formula; case; functional; remark; result
the reaction AlH(CH3)2I* → AlH(CH3)2* + I* on Al/Cu-terminated θ-CuAl2(101); -; optB88-vdW//rev-vdW-DF2; "the same calculation in rev-vdW-DF2 missed its lab check; a bond is so stretched that an adsorbate may be little more than its pieces; the barrier may be far too high, as the path may not begin at the reactant's lowest pose"; forward barrier Ea,fwd, referenced to the adsorbed reactant 0.32 eV
reaction Ru(chd)(CO)3* → Ru(cyclo[CH2CHCHCHCHCH])(CO)3* + H* on Ru/Si-terminated CsCl-type RuSi(110); chd: 1,3-cyclohexadiene; r2SCAN+rVV10//rev-vdW-DF2; "the same calculation in rev-vdW-DF2 missed its lab check; the barrier may be too low, as DFT didn't follow the whole path; the barrier may be far too high, as the path may not begin at the reactant's lowest pose"; forward barrier Ea,fwd, referenced to the adsorbed reactant 2.19 eV
reaction Ru(PhEt)(chd)* → Ru(PhEt)* + chd* on Ru(10-11); PhEt: ethylbenzene, chd: 1,3-cyclohexadiene; optB88-vdW//rev-vdW-DF2; "the same calculation in rev-vdW-DF2 missed its lab check; an adsorbed state has a lower form, perhaps behind a barrier; only an estimate, as no saddle converged"; forward barrier Ea,fwd, referenced to the adsorbed reactant 2.54 eV
CH3OH* dissociation into CH3O* + H* on the Rh(111) surface at an acac coverage of 1.9 nm⁻²; 1.57 nm² cell, acac: acetylacetonate; r2SCAN+rVV10//rev-vdW-DF2; "the same calculation in rev-vdW-DF2 missed its lab check on clean surfaces' barriers; the barrier may be too high, as the path starts above the reactants' lowest state; the slab's lower magnetic state isn't used"; "forward barrier Ea,fwd, referenced to the adsorbed reactant 1.15 eV; reverse barrier height, Eb,rev, from products at infinite separation on the surface 1.01 eV"
the reaction Zr(cyclo[CCHCHCHCH])CpCl2* → ZrCpCl2* + cyclo[CCHCHCHCH]* on Si-terminated ZrSi2(021) (axes c < a < b); -; r2SCAN+rVV10//rev-vdW-DF2; "the same calculation in rev-vdW-DF2 missed its lab check; the saddle has no imaginary mode on a rigid slab; the barrier may be too low, as DFT didn't follow the whole path; DFT didn't follow the whole path"; forward barrier Ea,fwd, referenced to the adsorbed reactant 1.60 eV
the reaction Si2H6* → SiH3SiH2* + H* on Si-terminated tetragonal MoSi2(112) precovered with 4.0 PF3 per nm²; 1.24 nm² cell; RPBE//rev-vdW-DF2; "the surface itself rearranges; the layer rearranges into a lower form than its reference; an adsorbed state may be short-lived; the layer has a lower arrangement that the search missed; counts from the reactant's rearranged layer; the top may be too high, as its layer is in a higher form than the reactant's; the search may have missed a lower arrangement of the layer; the reactant is unbound in this method, so this means little"; forward barrier Ea,fwd, referenced to the adsorbed reactant 0.66 eV
dissociation of adsorbed CH3C(CH2)NH2 into adsorbed CH2C(CH2)NH2 and H on Ni/Si-terminated NiSi(010) (b < a < c setting); -; r2SCAN+rVV10//rev-vdW-DF2; "the same calculation in rev-vdW-DF2 missed its lab check; a much lower path may exist"; "forward barrier Ea,fwd, referenced to the adsorbed reactant 1.67 eV; apparent activation energy relative to the gas-phase reactant -1.15 eV"
Mo(C6H6)2* → Mo(C6H6)* + C6H6* on NH/Mo(110) (NH precoverage = 9.1 nm⁻²); A = 1.75 nm²; rev-vdW-DF2; "this method missed its lab check on clean surfaces' barriers; the layer rearranges into a higher form than its reference, and a lower one may exist; the layer has a lower arrangement that the search missed; the barrier may be too high, as the path starts above the reactants' lowest state; the saddle has no imaginary mode on a rigid slab; DFT didn't follow the whole path"; forward barrier Ea,fwd, referenced to the adsorbed reactant 0.99 eV
the reaction Rh(CH2CHCH2)(CO)2* → Rh(CO)2* + CH2CHCH2* on Si-terminated MnP-type RhSi(011) (axes b < a < c) precovered with 7.6 I per nm²; 1.58 nm² cell; r2SCAN+rVV10//rev-vdW-DF2; "the same calculation in rev-vdW-DF2 missed its lab check on clean surfaces' barriers; an adsorbed state may be short-lived; the surface itself rearranges; the layer rearranges into a higher form than its reference, and a lower one may exist; only an estimate, as no saddle converged"; forward barrier Ea,fwd, referenced to the adsorbed reactant 2.74 eV
CH3CH2I* → CH3CHI* + H* step on iridium(111) carrying 2.5 preadsorbed N,N'-dimethylacetamidinate (Me-amd) ligands per nm²; 1.61 nm² cell, Me-amd: N,N'-dimethylacetamidinate; rev-vdW-DF2; this method missed its lab check on clean surfaces' barriers; "forward barrier Ea,fwd, referenced to the adsorbed reactant 1.05 eV; reverse barrier height, Eb,rev, from products at infinite separation on the surface 1.36 eV"
the reaction Ti(CH3)Cl3* → TiCl3* + CH3* on Si/Ti-terminated Ti5Si3(0001); -; r2SCAN+rVV10//rev-vdW-DF2; "the same calculation in rev-vdW-DF2 missed its lab check; run without spin, with rev-vdW-DF2's change with spin added; the program warned about an electronic state; a stray imaginary mode, so a lower structure may lie near; it probably has a faster way to split"; forward barrier Ea,fwd, referenced to the adsorbed reactant 0.27 eV
the reaction SiH2Cl2* → SiHCl2* + H* on Si-terminated CoSi2(111) precovered with 2.7 Me-amd per nm²; 1.49 nm² cell, Me-amd: N,N'-dimethylacetamidinate; rev-vdW-DF2; "this method missed its lab check on clean surfaces' barriers; the layer has a lower arrangement that the search missed"; forward barrier Ea,fwd, referenced to the adsorbed reactant 0.15 eV
bond scission in Mo(NH)I* to give MoI* and NH* on a β-Mo2N(001) slab terminated by Mo and N atoms; -; RPBE//rev-vdW-DF2; "the program warned about an electronic state; a lower path, on which other bonds change too, may exist"; forward barrier Ea,fwd, referenced to the adsorbed reactant 1.54 eV
surface reaction C2H5* → CH3CH* + H* on aluminum-terminated D023-ZrAl3(110); -; r2SCAN+rVV10//rev-vdW-DF2; the same calculation in rev-vdW-DF2 missed its lab check; forward barrier Ea,fwd, referenced to the adsorbed reactant 1.25 eV
the reaction SiF3N(CH3)2* → N(CH3)2* + SiF3* on Si-terminated Mo5Si3(110); -; RPBE//rev-vdW-DF2; "DFT didn't follow the whole path; the reactant is unbound in this method, so this means little"; forward barrier Ea,fwd, referenced to the adsorbed reactant 0.63 eV
SiHCl3(ads) → SiCl3(ads) + H(ads) on Me-amd-precovered (3.2 nm⁻²) Co/Si-terminated CoSi(100); 1.56 nm² cell, Me-amd: N,N'-dimethylacetamidinate; RPBE//rev-vdW-DF2; "the layer has a lower arrangement that the search missed; a lower path may have been missed; the saddle is mainly another motion than the bond's breaking"; "forward barrier Ea,fwd, referenced to the adsorbed reactant 2.09 eV; apparent activation energy relative to the gas-phase reactant 2.14 eV"
CH3CH2CH2(a) → CH3CHCH2(a) + H(a) on the Al-terminated (10-11) face of Ni2Al3; -; rev-vdW-DF2; this method missed its lab check; forward barrier Ea,fwd, referenced to the adsorbed reactant 1.05 eV
reaction Ru(acac)3* → Ru(acac)2* + acac* on Al-terminated RuAl(100) precovered with 11.2 H per nm²; 1.61 nm² cell, acac: acetylacetonate; optB88-vdW//rev-vdW-DF2; the same calculation in rev-vdW-DF2 missed its lab check on clean surfaces' barriers; forward barrier Ea,fwd, referenced to the adsorbed reactant 0.67 eV
reaction H2* → 2 H* on Ni-terminated δ-Ni2Si(100) (axes b < a < c) precovered with 5.7 Cl per nm²; A = 1.05 nm²; r2SCAN+rVV10//rev-vdW-DF2; "the same calculation in rev-vdW-DF2 missed its lab check on clean surfaces' barriers; the barrier may be too high, as the path starts above the reactants' lowest state"; "forward barrier Ea,fwd, referenced to the adsorbed reactant 0.44 eV; reverse barrier height, Eb,rev, from products at infinite separation on the surface 0.48 eV; apparent activation energy relative to the gas-phase reactant -0.30 eV; difference in gas-referenced transition-state energy between the covered and clean surfaces (covered − clean) 0.01 eV"
reaction Ta((CH3)3CN)(HN(CH3)2)(N(CH3)2)N* → Ta((CH3)3CN)(N(CH3)2)N* + HN(CH3)2* on N-terminated ε-TaN(10-11); -; r2SCAN+rVV10//rev-vdW-DF2; the same calculation in rev-vdW-DF2 missed its lab check; forward barrier Ea,fwd, referenced to the adsorbed reactant 0.96 eV
the reaction Al(iPr-amd)(C2H5)* → Al(iPr-amd)* + C2H5* on Al/Cu-terminated η2-CuAl(001) (axes b < c < a); iPr-amd: N,N'-diisopropylacetamidinate; optB88-vdW//rev-vdW-DF2; the same calculation in rev-vdW-DF2 missed its lab check; forward barrier Ea,fwd, referenced to the adsorbed reactant 1.15 eV
the reaction AlI3* → AlI2* + I* on Al-terminated Al3Ti(110) precovered with 17.9 Ti per nm²; 1.4 nm² cell; RPBE//rev-vdW-DF2; "the surface itself rearranges; the program warned about an electronic state; an adsorbate has partly split; it may split as it lands; the saddle is mainly another motion than the bond's breaking; further bonds break past the saddle"; forward barrier Ea,fwd, referenced to the adsorbed reactant 0.06 eV
Si3H8(a) → SiH3SiHSiH3(a) + H(a) on Si-terminated Mo3Si(110) predosed to a coverage of 14.8 F atoms/nm²; A = 1.35 nm²; r2SCAN+rVV10//rev-vdW-DF2; "the same calculation in rev-vdW-DF2 missed its lab check on clean surfaces' barriers; the surface itself rearranges; the layer rearranges into a lower form than its reference; it may split as it lands; counts from the reactant's rearranged layer; may include a further rebuilding of the surface"; forward barrier Ea,fwd, referenced to the adsorbed reactant 0.90 eV
the reaction Ni(CH2CHCH2)2* → Ni(CH2CHCH2)(CH2CCH2)* + H* on Si-terminated NiSi2(111) precovered with 7.8 H per nm²; 1.15 nm² cell; optB88-vdW//rev-vdW-DF2; "the same calculation in rev-vdW-DF2 missed its lab check on clean surfaces' barriers; the layer rearranges into a higher form than its reference, and a lower one may exist; the barrier may be too low, as DFT didn't follow the whole path"; "forward barrier Ea,fwd, referenced to the adsorbed reactant 1.49 eV; apparent activation energy relative to the gas-phase reactant -0.04 eV; difference in gas-referenced transition-state energy between the covered and clean surfaces (covered − clean) 1.49 eV"
the reaction Al(CH3)2Cl* → Al(CH3)2* + Cl* on Al/Ir-terminated IrAl(110) precovered with 7.8 CH3 per nm²; 1.02 nm² cell; r2SCAN+rVV10//rev-vdW-DF2; "the same calculation in rev-vdW-DF2 missed its lab check on clean surfaces' barriers; the surface itself rearranges; the layer rearranges into a higher form than its reference, and a lower one may exist"; "forward barrier Ea,fwd, referenced to the adsorbed reactant 2.44 eV; apparent activation energy relative to the gas-phase reactant 1.67 eV"
reaction Ir(CH2CHCH2)(CH2CCH2)* → Ir(CH2CHCH2)* + CH2CCH2* on Si-terminated IrSi(011) (axes b < a < c) precovered with 15.3 Si per nm²; A = 1.57 nm²; rev-vdW-DF2; "this method missed its lab check on clean surfaces' barriers; the surface itself rearranges; the saddle has no imaginary mode on a rigid slab; the layer is metastable; the saddle is mainly another motion than the bond's breaking"; forward barrier Ea,fwd, referenced to the adsorbed reactant 1.04 eV
reaction Ni(CH3C(CH2)CH3)Cl* → NiCl* + CH3C(CH2)CH3* on Al-terminated NiAl(100); -; r2SCAN+rVV10//rev-vdW-DF2; "the same calculation in rev-vdW-DF2 missed its lab check; a bond is so stretched that an adsorbate may be little more than its pieces; the barrier may be too low, as DFT didn't follow the whole path"; forward barrier Ea,fwd, referenced to the adsorbed reactant 0.64 eV
SiBr2I* dissociation to SiBr2* + I* over Si-terminated HfSi(210) (lattice constants b < c < a); -; optB88-vdW//rev-vdW-DF2; the same calculation in rev-vdW-DF2 missed its lab check; forward barrier Ea,fwd, referenced to the adsorbed reactant 0.04 eV
Si2Cl6(ads) → SiCl2SiCl3(ads) + Cl(ads) on Si-terminated NbSi2(10-12), N(CH3)2-precovered at 3.3 nm⁻²; A = 1.53 nm²; RPBE//rev-vdW-DF2; "an adsorbed state may be short-lived; the layer rearranges into a higher form than its reference, and a lower one may exist; the search may have missed a lower arrangement of the layer; getting through the layer probably has a higher barrier; the reactant is unbound in this method, so this means little"; forward barrier Ea,fwd, referenced to the adsorbed reactant 1.35 eV